Calculated properties

Sn$_{3}$Ge$_{7}$Si$_{6}$ (space group R3m, rhombohedral), neutral Ge self-interstitial (Ge$_{\mathrm{i}}$), 48-atom supercell, referenced to the pure elements
functional: DFT-r2SCAN
remark: doubtful
formation energy: 3.20 eV

Y$_{6}$Bi$_{2}$Sb$_{3}$Te (space group C2/m, monoclinic), neutral Y self-interstitial (Y$_{\mathrm{i}}$), supercell of 36 atoms
functional: r2SCAN+D3(BJ)-ATM
DOS within ~0.4 eV of E$_{F}$: 0.375 states/eV per atom

In$_{6}$AsSb$_{5}$(010) slab (space group Amm2, orthorhombic), 8.9 Å thick film
functional: vdW-DF-cx
DOS within ~0.2 eV of E$_{F}$: 0.473 states/eV per atom

Ca$_{4}$YSe$_{5}$(110) slab (space group I4/m, tetragonal), 13.0 Å thick film
functional: DFT (LDA)
workfunction: 2.50 eV

Nb$_{5}$Si$_{3}$ (space group Fmmm, orthorhombic), substitutional Mg on the Nb site (Mg$_{\mathrm{Nb}}$) (11-fold site), 1 in every 20 substituted
functional: TM
DOS within ~0.4 eV of E$_{F}$: 0.392 states/eV per atom

alpha-TiAu, substitutional Al on the Ti site (Al$_{\mathrm{Ti}}$), 1 in every 16 substituted
functional: r2SCAN+rVV10
DOS within ~0.4 eV of E$_{F}$: 0.556 states/eV per atom

AlB2-type YB$_{2}$, substitutional W on the Y site (W$_{\mathrm{Y}}$), 1 in every 18 substituted
functional: vdW-DF-cx
remark: doubtful: it includes the strain energy of another functional's geometry
substitution energy: 0.51 eV

Cu2ZrS3, neutral Cu-on-S antisite (next to 3 Cu and 1 Zr) in a sheet, 36-atom cell
functional: HISS
remark: doubtful
CBM depth below vacuum: 4.15 eV

MnFePd$_{4}$Al$_{8}$ (space group P2/m, monoclinic)
functional: AM05
DOS within ~0.4 eV of E$_{F}$: 0.469 states/eV per atom
spin polarisation near the Fermi level: -39.75 %
maximum atom-resolved spin moment: 2.627 μ_B

orthorhombic RuB$_{2}$, substitutional Ca on the Ru site (Ca$_{\mathrm{Ru}}$), 1 in every 8 substituted
functional: PBEsol+DMFT
largest local d moment surviving at long times in the paramagnet: 0.115 μ_B
maximum equal-time d-shell moment: 1.516 μ_B

Sn$_{2}$PtS$_{5}$Se, neutral Sn-site vacancy (V$_{\mathrm{Sn}}$) (next to 5 S and 1 Se) in a sheet, 27-atom supercell, referenced to the pure elements
functional: MACE-MPA-0+D3(BJ) (machine-learned potential)
formation energy: 3.82 eV

Sc$_{2}$Ti$_{2}$CBi$_{2}$(001) slab (space group I4/mmm, tetragonal), 22.3 Å thick film
functional: DFT-r2SCAN
average distance from each atom to its closest neighbor: 2.425 Å
slab thickness d between the centres of the outermost atoms: 19.66 Å
shortest nearest-neighbor distance: 2.136 Å